First-principles data

When C8H20I4N2O2Pb (C2/c) is calculated with r²SCAN+rVV10 shifted to the HSE06 gap, the calculated onset above band gap is 0.01 eV, the onset of direct absorption at 10 per μm is 2.91 eV, the direct absorption at 589 nm is 0.00 per μm and the efficiency of an ideal solar cell 0.5 μm thick by direct absorption is 12.6 %.
When LiAg3Mn2O6 (C2/m) is calculated with r²SCAN+U shifted to the HSE06 gap, the calculated onset above band gap is 0.53 eV, the onset of direct absorption at 10 per μm is 2.84 eV, the direct absorption at 589 nm is 0.00 per μm and the efficiency of an ideal solar cell 0.5 μm thick by direct absorption is 9.5 %.
We ran r²SCAN shifted to the HSE06 gap on Li2AgPdF6 (P1) and found that its calculated onset above band gap is 0.10 eV, its onset of direct absorption at 10 per μm is 2.50 eV, its direct absorption at 589 nm is 0.00 per μm and its efficiency of an ideal solar cell 0.5 μm thick by direct absorption is 14.0 %.
We ran r²SCAN+U shifted to the HSE06 gap on ZnFeRhO4 (Imma) and found that its calculated onset above band gap is 0.28 eV, its onset of direct absorption at 10 per μm is 3.07 eV, its direct absorption at 589 nm is 0.00 per μm and its efficiency of an ideal solar cell 0.5 μm thick by direct absorption is 11.9 %.
We ran r²SCAN shifted to the HSE06 gap on PaPuO6 (I4/m) and found that its calculated onset above band gap is 0.55 eV, its onset of direct absorption at 10 per μm is 3.46 eV, its direct absorption at 589 nm is 0.00 per μm and its efficiency of an ideal solar cell 0.5 μm thick by direct absorption is 3.2 %.
When Li5Ni7O12 (C2) is calculated with r²SCAN+U shifted to the HSE06 gap, the calculated onset above band gap is 0.12 eV, the onset of direct absorption at 10 per μm is 2.30 eV, the direct absorption at 589 nm is 3.6 per μm and the efficiency of an ideal solar cell 0.5 μm thick by direct absorption is 22.1 %.
We ran r²SCAN+U+rVV10 shifted to the HSE06 gap on Co5CrO12 (P-1) and found that its calculated onset above band gap is 0.30 eV, its onset of direct absorption at 10 per μm is 3.07 eV, its direct absorption at 589 nm is 0.00 per μm and its efficiency of an ideal solar cell 0.5 μm thick by direct absorption is 11.9 %.
We ran r²SCAN+rVV10 shifted to the HSE06 gap on YMnInS3 (Pnma) and found that its calculated onset above band gap is 0.44 eV, its onset of direct absorption at 10 per μm is 2.75 eV, its direct absorption at 589 nm is 0.00 per μm and its efficiency of an ideal solar cell 0.5 μm thick by direct absorption is 9.3 %.
We ran r²SCAN+rVV10 shifted to the HSE06 gap on Tl3La2TmS6 (C2/m) (remark: 4f levels left out) and found that its calculated onset above band gap is 0.97 eV, its onset of direct absorption at 10 per μm is 3.79 eV, its direct absorption at 589 nm is 0.00 per μm and its efficiency of an ideal solar cell 0.5 μm thick by direct absorption is 2.3 %.
We ran r²SCAN shifted to the HSE06 gap+SOC on PbHgBr2 (R-3m) and found that its calculated onset above band gap is 0.54 eV, its onset of direct absorption at 10 per μm is 2.82 eV, its direct absorption at 589 nm is 0.00 per μm and its efficiency of an ideal solar cell 0.5 μm thick by direct absorption is 12.9 %.
We ran r²SCAN+rVV10 shifted to the HSE06 gap on Hg2PBrCl (C2/m) and found that its calculated onset above band gap is 0.81 eV, its onset of direct absorption at 10 per μm is 3.11 eV, its direct absorption at 589 nm is 0.00 per μm and its efficiency of an ideal solar cell 0.5 μm thick by direct absorption is 3.7 %.
When TlPdIO6 (P312) is calculated with r²SCAN shifted to the HSE06 gap, the calculated onset above band gap is 0.44 eV, the onset of direct absorption at 10 per μm is 2.78 eV, the direct absorption at 589 nm is 0.00 per μm and the efficiency of an ideal solar cell 0.5 μm thick by direct absorption is 7.4 %.